Calculated properties

hexagonal Zr3Ti3Sn2Si (space group #189), hafnium replacing zirconium, 1 out of 9 by SevenNet-0 (machine-learned potential) -> substitution energy 0.18 eV
tetragonal SmNi2Ge2 (space group #139), gallium replacing germanium, 1 out of 10 by SevenNet-l3i5 (machine-learned potential) -> substitution energy 0.33 eV
cubic barium disilicide (space group #212), sodium replacing silicon, 1 out of 16 by vdW-DF2 (remark: doubtful: it includes the strain energy of another functional's geometry) -> substitution energy 0.42 eV
monoclinic Mg3Cd2Zn3S8 (space group #6), indium replacing magnesium (site 3 of 3), 1 out of 6 by r²SCAN -> substitution energy 3.16 eV
InAl4PAs4 (space group Cm), Se substituting for P, 1 in 5 by HSE (remark: doubtful: it includes the strain energy of another functional's geometry) -> substitution energy 0.83 eV
monoclinic WInO4 (space group #14), nitrogen replacing oxygen (2-fold site), 1 out of 16 by HSE (remark: doubtful: it includes the strain energy of another functional's geometry) -> substitution energy 2.22 eV
orthorhombic Y2RhNi3Ga4 (space group #21), iron replacing nickel (4-fold site), 1 out of 9 by GGA-PBEsol -> substitution energy 0.84 eV
MgIrCoAl (space group F-43m), Zn substituting for Co, 1 in 8 by PET-OMat-S (machine-learned potential) -> substitution energy 0.05 eV
tetragonal Ta3W4Cr (space group #123), molybdenum replacing chromium, 1 out of 4 by HSE -> substitution energy -1.33 eV
La4NiGa3 (space group Pmm2), Zr substituting for La (9-fold site), 1 in 16 by r²SCAN+SOC (remark: doubtful: it includes the strain energy of another functional's geometry) -> substitution energy 0.58 eV
tetragonal ScPd2Cu (space group #123), cadmium replacing palladium, 1 out of 16 by HSE -> substitution energy 2.64 eV
CaF2-type uranium dinitride, oxygen replacing nitrogen, 1 out of 32 by SevenNet-l3i5 (machine-learned potential) -> substitution energy -3.09 eV
hexagonal La3ZnAlS7 (space group #173), lutetium replacing lanthanum, 1 out of 12 by r²SCAN -> substitution energy 1.10 eV
rhombohedral ScRu2RhGa4 (space group #166), germanium replacing gallium (next to 6 Ga, 3 Rh, 4 Ru and 1 Sc), 1 out of 16 by r²SCAN+D3(BJ)-ATM -> substitution energy 0.47 eV
cubic TiFe3C (space group #221), hafnium replacing titanium, 1 out of 8 by HSE -> substitution energy -0.18 eV
tetragonal La2Rh4ZnGa3 (space group #115), aluminum replacing zinc, 1 out of 4 by PET-OMat-S (machine-learned potential) -> substitution energy -0.76 eV
Sr2MgAl7 (space group P-4m2), Si substituting for Al (site 3 of 5), 1 in 28 by PET-OMAD-S (machine-learned potential) -> substitution energy 0.11 eV
monoclinic lithium hexatitanate (space group #12), tantalum replacing titanium (site 2 of 3), 1 out of 12 by r²SCAN+D3(BJ)-ATM (remark: doubtful: it includes the strain energy of another functional's geometry) -> substitution energy 1.20 eV
tetragonal TiSnTe4 (space group #82), aluminum replacing tin, 1 out of 5 by HSE -> substitution energy -0.04 eV
cubic palladium diselenide, indium replacing palladium, 1 out of 8 by r²SCAN (remark: doubtful) -> substitution energy 0.04 eV
triclinic Cd5ZnS2Te4 (space group #1), antimony replacing tellurium (site 3 of 4), 1 out of 8 by r²SCAN+rVV10+SOC (remark: doubtful: it includes the strain energy of another functional's geometry) -> substitution energy 1.58 eV
HfWSi2C4 (space group P3m1), N substituting for C (next to 4 Si), 1 in 16 by HSE (remark: doubtful: it includes the strain energy of another functional's geometry) -> substitution energy -1.15 eV
orthorhombic La5Ru2Ga (space group #69), zinc replacing gallium, 1 out of 4 by HSE (remark: doubtful: the cells may differ in a second way, such as a distortion that only some of them made, so their differences needn't come from the stated change) -> substitution energy 0.68 eV
monoclinic SnGe5SeTe5 (space group #6), bismuth replacing tin, 1 out of 4 by GGA-PBEsol (remark: doubtful) -> substitution energy 0.71 eV
monoclinic GaBPSb (space group #8), germanium replacing phosphorus (next to 1 B), 1 out of 6 by MACE-MPA-0 (machine-learned potential) -> substitution energy 1.05 eV
tetragonal ordered Hg0.5Zn0.5Te (space group #122), bismuth replacing tellurium, 1 out of 16 by PET-OMAD-S (machine-learned potential) -> substitution energy 1.28 eV
Li7TaO6 (space group R3), Al substituting for Li (site 1 of 3), 1 in 14 by r²SCAN -> substitution energy 3.37 eV
Ir2Zn2Ga (space group P4/mbm), In substituting for Zn, 1 in 12 by r²SCAN -> substitution energy 0.25 eV
h-yttrium indium oxide, molybdenum replacing indium, 1 out of 6 by GGA-PBEsol -> substitution energy 1.09 eV
monoclinic CuAuF5 (space group #15), lithium replacing copper, 1 out of 4 by rVV10 (remark: doubtful) -> substitution energy -1.92 eV
hexagonal Zr5InPb3 (space group #193), tin replacing indium, 1 out of 4 by GGA-PBEsol -> substitution energy -0.61 eV
ilmenite-type calcium stannate, palladium replacing calcium, 1 out of 6 by GGA-PBEsol -> substitution energy 7.08 eV